Simulation summary

In2Ga2AlSb5 in R3m was studied in DFT-PBE, where its lattice parameter along the a axis equals 4.519 angstrom, its lattice parameter c equals 55.34 angstrom, its volumetric mass density equals 5.114 g/cm³, its mean nearest-neighbor separation equals 2.738 angstrom, its d_min(Ga–first shell) equals 2.690 angstrom and its distance from Ga to its farthest first-shell neighbor equals 2.741 angstrom.

TaTi3Si2Ge2 in Pmmm was studied in DFT-r2SCAN, where its lattice parameter along the a axis equals 3.637 angstrom, its lattice parameter b equals 4.566 angstrom, its lattice parameter c equals 7.493 angstrom, its volumetric mass density equals 7.020 g/cm³, its mean nearest-neighbor separation equals 2.603 angstrom and its d_min(Ta–first shell) equals 2.640 angstrom.

Within DFT-PBEsol, CsGeI2Br in Pmmm (+1.6% biaxial strain in the (001) plane) is found to have a lattice parameter along the a axis of 4.402 angstrom, a lattice parameter b of 5.548 angstrom, a lattice parameter c of 7.873 angstrom, a volumetric mass density of 4.657 g/cm³, a mean nearest-neighbor separation of 3.098 angstrom and a d_min(I–first shell) of 3.002 angstrom.

Within DFT-PBE, La4TeS3O4 in Cm is found to have a lattice parameter along the a axis of 6.036 angstrom, a lattice parameter b of 13.59 angstrom, a lattice parameter c of 6.061 angstrom, a volumetric mass density of 5.634 g/cm³, a mean nearest-neighbor separation of 2.354 angstrom and a conventional-cell β of 90.16 degrees.

Within DFT-PBEsol, ordered In0.6Ga0.4P in R3m (+1.5% uniaxial strain along [11-20]) is found to have a lattice parameter along the a axis of 4.030 angstrom, a lattice parameter c of 49.44 angstrom, a volumetric mass density of 4.531 g/cm³, a mean nearest-neighbor separation of 2.439 angstrom, a d_min(P–first shell) of 2.351 angstrom and a distance from P to its farthest first-shell neighbor of 2.547 angstrom.

Within DFT-PBEsol, PbSnSe2 in R-3m is found to have a lattice parameter along the a axis of 4.260 angstrom, a lattice parameter c of 20.89 angstrom, a volumetric mass density of 7.343 g/cm³, a mean nearest-neighbor separation of 2.997 angstrom, a d_min(Pb–first shell) of 3.047 angstrom and a distance from Pb to its farthest first-shell neighbor of 3.047 angstrom.

An isolated sheet of Fe2AsCl was studied in DFT-PBEsol, where its lattice parameter along the a axis equals 3.394 angstrom, its mean nearest-neighbor separation equals 2.404 angstrom, its geometric thickness (center to center of the outermost atoms) equals 3.416 angstrom, its d_min(Fe–first shell) equals 2.400 angstrom and its distance from Fe to its farthest first-shell neighbor equals 2.412 angstrom.

Within DFT-PBEsol, Ba2Ag2PBi in P-6m2 is found to have a lattice parameter along the a axis of 4.708 angstrom, a lattice parameter c of 8.955 angstrom, a volumetric mass density of 7.055 g/cm³, a mean nearest-neighbor separation of 2.955 angstrom, a d_min(Ba–first shell) of 3.429 angstrom and a distance from Ba to its farthest first-shell neighbor of 3.618 angstrom.

PtP2SnSe6 in C2 was studied in rev-vdW-DF2, where its lattice parameter along the a axis equals 6.646 angstrom, its lattice parameter b equals 11.56 angstrom, its lattice parameter c equals 7.040 angstrom, its volumetric mass density equals 5.392 g/cm³, its mean nearest-neighbor separation equals 2.306 angstrom and its conventional-cell β equals 104.6 degrees.

Within DFT-r2SCAN, HfZr2TiSi4 in Pmm2 (at 9 GPa) (remark: doubtful: the cell's symmetry or starting geometry may have kept it from a lower structure) is found to have a lattice parameter along the a axis of 3.775 angstrom, a lattice parameter b of 7.635 angstrom, a lattice parameter c of 4.410 angstrom, a volumetric mass density of 6.808 g/cm³, a mean nearest-neighbor separation of 2.671 angstrom and a d_min(Hf–first shell) of 2.722 angstrom.

Pd3Au3Sn2 in Pmm2 was studied in DFT-r2SCAN, where its lattice parameter along the a axis equals 4.695 angstrom, its lattice parameter b equals 5.958 angstrom, its lattice parameter c equals 4.980 angstrom, its volumetric mass density equals 13.68 g/cm³, its mean nearest-neighbor separation equals 2.836 angstrom and its d_min(Pd–first shell) equals 2.832 angstrom.

An isolated sheet of BiSb3SeTe5 was studied in DFT-PBEsol, where its lattice parameter along the a axis equals 4.218 angstrom, its lattice parameter b equals 7.323 angstrom, its mean nearest-neighbor separation equals 2.951 angstrom and its geometric thickness (center to center of the outermost atoms) equals 7.450 angstrom.